Calculated properties

- In2Ga3As2Sb3 in Cm, N substituting for As (next to 4 Ga), 1 in 6: HSE06 computed energy separation between the highest filled and lowest empty states 0.000 eV
- S1 Se7 Sn3 Ti1 in P3m1, no. 156, scandium on the titanium site (Sc_Ti), 1 of 4 replaced: LDA (remark: doubtful: the moment doesn't fit the electron count, so bands are partly filled on this k-mesh) computed energy separation between the highest filled and lowest empty states 0.000 eV
- F2 Mg1 Mn1 O8 P2 V1 in P-1, no. 2, neutral oxygen vacancy (Vac_O) (site 4 of 4), supercell size: 30 atoms: PBEsol computed energy separation between the highest filled and lowest empty states 0.000 eV
- CuInTe2 in Pmn21: r²SCAN+D3(BJ)-ATM computed energy separation between the highest filled and lowest empty states 0.000 eV
- In1 N6 Sc2 Y3 in Cm, no. 8, lead on the yttrium site (Pb_Y) (site 2 of 3), 1 of 6 replaced: PBEsol computed energy separation between the highest filled and lowest empty states 0.000 eV
- Ge1 Pd1 S1 in Pca21, no. 29, neutral germanium vacancy (V_Ge), supercell size: 24 atoms: r²SCAN+SOC computed energy separation between the highest filled and lowest empty states 0.000 eV
- Mg7CoGe6O21 in R-3, middle pair: HSE06 computed energy separation between the highest filled and lowest empty states 2.938 eV, net spin magnetization integrated over the cell 2 μB, maximum atom-resolved spin moment 1.211 μB
- Pb7 S4 Se3 in P1, no. 1, neutral selenium antisite on the lead site (Se_Pb) (site 3 of 7), supercell size: 28 atoms: r2SCAN computed energy separation between the highest filled and lowest empty states 0.000 eV
- In4 N1 P3 in Amm2, no. 38: r²SCAN+D3(BJ) computed energy separation between the highest filled and lowest empty states 0.000 eV
- Np1 O2 in Fm-3m, no. 225, lanthanum on the neptunium site (La_Np), 1 of 8 replaced: PBEsol computed energy separation between the highest filled and lowest empty states 0.000 eV
- ordered In0.25Ga0.25Al0.5P in Amm2, no. 38, titanium on the indium site (Ti_In), 1 of 4 replaced: HSE06 computed energy separation between the highest filled and lowest empty states 1.533 eV, net spin magnetization integrated over the cell 1 μB, maximum atom-resolved spin moment 0.852 μB
- Al1 Ga1 Mg1 Se2 Te2 in P1, no. 1, bromine on the selenium site (Br_Se) (site 1 of 2), 1 of 10 replaced: DD-r²SCANH computed energy separation between the highest filled and lowest empty states 1.402 eV, net spin magnetization integrated over the cell 1 μB, maximum atom-resolved spin moment 0.262 μB
- Ba2MgO3 in C2/c, As substituting for O (site 1 of 4), 1 in 12: RS-DDH computed energy separation between the highest filled and lowest empty states 0.000 eV
- Mn2 Si1 W1 in P4/mmm, no. 123: MS-B86bl computed energy separation between the highest filled and lowest empty states 0.000 eV
- Bi1 Ca1 Cu1 in Pnma, no. 62, neutral bismuth vacancy (V_Bi), supercell size: 24 atoms: r2SCAN (remark: doubtful: it relaxed to a cell whose proportions differ from the given one's by over 8%) computed energy separation between the highest filled and lowest empty states 0.000 eV
- As4 Cd2 Ge1 in Pnma, no. 62: optB88-vdW computed energy separation between the highest filled and lowest empty states 0.019 eV
- H5 Rb3 Zn1 in I4/mcm, no. 140, antimony on the zinc site (Sb_Zn), 1 of 4 replaced: GW (G₀W₀@HSE06) computed energy separation between the highest filled and lowest empty states 2.639 eV
- Ge1 Si9 Sn2 in Pmm2, no. 25, neutral germanium vacancy (V_Ge), supercell size: 48 atoms: HSE06 computed energy separation between the highest filled and lowest empty states 0.000 eV
- Cd2 La2 O2 P1 Sb1 in P4mm, no. 99, neutral cadmium antisite on the antimony site (Cd_Sb), supercell size: 32 atoms: PBEsol computed energy separation between the highest filled and lowest empty states 0.000 eV
- Bi2 O2 Te1 in I4/mmm, no. 139, indium on the bismuth site (In_Bi), with 25% indium: r2SCAN computed energy separation between the highest filled and lowest empty states 0.000 eV
- Ba2 Bi1 N1 Sr1 in P2/m, no. 10, silicon on the bismuth site (Si_Bi), 1 of 6 replaced: PBEsol computed energy separation between the highest filled and lowest empty states 0.000 eV
- As2 B1 Ga1 in P3m1, no. 156: PBEsol computed energy separation between the highest filled and lowest empty states 0.000 eV
- ordered InTe0.25Se0.5S0.25 in Pm, no. 6, lead on the indium site (Pb_In) (site 4 of 8), 1 of 16 replaced: DD-RSH-CAM computed energy separation between the highest filled and lowest empty states 0.000 eV
- Ba2CuSi2O7 in P-421m, Bi substituting for Si, 1 in 8: HSE06 computed energy separation between the highest filled and lowest empty states 2.026 eV, net spin magnetization integrated over the cell 5 μB, maximum atom-resolved spin moment 0.783 μB